First-principles data

## Na6MgO4 in P6_3mc
r2SCAN shifted to the HSE06 gap results
refractive index at 589 nm (across c): 1.66
refractive index at 589 nm (along c): 1.65

## C6H20Br2N2O2 in P-1
r2SCAN+rVV10 results
electron density of states mass: 1.2 m_e
effective density of conduction states at 300 K: 3.1e+19 per cm³
distance to the next conduction band: 0.81 eV
hole mass: 8.1 m_e
hole density of states mass: 9.2 m_e
effective density of valence states at 300 K: 7e+20 per cm³